## diamond cubic Si (Fd-3m), Au on Si's site next to interstitial H, charge -1, spin 1/2, about C1 symmetry, nucleus: Si with 4 Si at 2.36 to 2.37 Å, 7.72 Å from the atom with the most spin
r2SCAN on HSE06 geometries results
net spin on the atom (in its Voronoi cell): 0.033 electrons